Computed values

LC-ωPBE-D3(BJ)/SMD//B3LYP-D4 predicts that the attack of OH⁻, accompanied by N(CH3)4⁺, that cleaves the Si–N bond of Si(CH2SiH3)(OH)2-NHSiH3 (a molecular model of SiCN) in water (3 extra explicit H2O, [preassociated etchant] = 1 M, associative mechanism) (remark: this method missed its lab check; the change with temperature is unreliable; ωB97M-V's Si-N barriers are far below those from measured etch rates) has a log10 of the Eyring rate per bond in s⁻¹ (80 °C, 1 mol/L of preassociated etchant) of 2.7.
PBE0-D3(BJ)/SMD//B3LYP-D4 gives H3PO4-assisted hydrolysis of the Si–N bond in the SiCN cluster model Si(OH)3-N(CH3)SiH3 in aqueous solution (with 3 extra explicit water molecules and 1 M etchant, via an associative route) (remark: this method missed its lab check; the change with temperature is unreliable; another of the molecules may react from a side branch more easily; ωB97M-V's Si-N barriers are far below those from measured etch rates) a log10 of the Eyring rate per bond in s⁻¹ (80 °C, 1 mol/L of etchant) of 6.1 and a log10 of the Eyring rate per bond in s⁻¹ (160 °C, 1 mol/L of etchant) of 5.4.
LC-ωPBE-D3(BJ)/SMD//B3LYP-D4 predicts that the rupture of the silicon–silicon bond in a SiH(SiH3)(OH)-SiH3 cluster representing silicon by HF together with H3O⁺ in aqueous medium (3 extra explicit H2O, [preassociated etchant] = 1 M, associative mechanism) (remark: this method missed its lab check; the change with temperature is unreliable) has a log10 of the Eyring rate per bond in s⁻¹ (80 °C, 1 mol/L of preassociated etchant) of -6.8.
r²SCAN-D4/SMD//B3LYP-D4 predicts that Si-Si scission by OH⁻(aq) (Si model cluster: SiH(SiH3)2-SiH3) (no explicit water beyond the model, etchant concentration 1 mol·L⁻¹, associative mechanism) (remark: this method missed its lab check; the change with temperature is unreliable; with so few waters the barrier may be far off) has a log10 of the Eyring rate per bond in s⁻¹ (80 °C, 1 mol/L of etchant) of 7.9.
LC-ωPBE-D3(BJ)/SMD//B3LYP-D4 gives the aqueous cleavage of the In-P bond of In(OH)2(H2O)-PH2 (a cluster model of InP) by water (6 further explicit waters, in pure water, hydrolysis) (remark: this method missed its lab check; the change with temperature is unreliable; the metal has fewer neighbors than in many solids, so may react far more easily than its film; the metal may hold too few waters; ωB97M-V's barriers on metals are below measured ones) a log10 of the Eyring rate per bond in s⁻¹ (80 °C, in pure water) of 2.1 and a log10 of the Eyring rate per bond in s⁻¹ (160 °C, in pure water) of 3.0.
ωB97M-V/C-PCM//B3LYP-D4 predicts that the aqueous cleavage of the Si-N bond of Si(OSiH3)(NH2)2-NHSiH3 (a cluster model of silicon oxynitride) by HF2⁻ with NH4⁺ (3 further explicit waters, etchant at 1 mol/L, its parts already together, associative path) (remark: this method missed its lab check; the change with temperature is unreliable; probably overstates the barrier, as another protonated group would leave first; another path, with a much lower barrier, may be taken instead; ωB97M-V's Si-N barriers are far below those from measured etch rates) has a log10 of the Eyring rate per bond in s⁻¹ (80 °C, 1 mol/L of preassociated etchant) of 4.8.
PBE0-D3(BJ)/SMD//B3LYP-D4 predicts that HF-induced splitting of SiF3-OSi(OH)3 (SiO2 model cluster) at its Si–O bond under aqueous conditions (1 further explicit water, etchant at 1 mol/L, associative path) (remark: this method missed its lab check; the change with temperature is unreliable; rough, as its top isn't a saddle) has a log10 of the Eyring rate per bond in s⁻¹ (80 °C, 1 mol/L of etchant) of 5.8.
LC-ωPBE-D3(BJ)/SMD//B3LYP-D4 predicts that F⁻-mediated scission, with NH4⁺ present, of the Ge-Ge σ bond in GeH2(OH)-GeH3 in water (cluster model of germanium) (3 extra explicit H2O, [preassociated etchant] = 1 M, associative mechanism) (remark: this method missed its lab check; the change with temperature is unreliable; ωB97M-V's barriers for Ge and SiGe are far above those from measured etch rates) has a log10 of the Eyring rate per bond in s⁻¹ (80 °C, 1 mol/L of preassociated etchant) of -8.7.